Simulation summary

* Mg8Pd2In [C2/m]: r²SCAN theoretical band gap E<sub>g</sub> 0.0 eV